Simulation summary

| formula | case | functional | magnetic moment per atom [μB per atom] |
|---|---|---|---|
| Ti5Ru6As | (001) film, about 13 Å thick (on the ordered crystal's own axes), with V for the outermost Ti | DFT-r2SCAN | 0.21 |